## cubic ScIrSn in #216
PBEsol results
volume per atom: 20.9 Å³/atom

## monoclinic ordered GaP0.5Sb0.5 in #12
optB86b-vdW results
D(E) averaged from about 0.2 eV below to about 0.2 eV above E_F: 0.433 states/eV per atom
avg. Fermi velocity v_F: 9.109 10⁵ m/s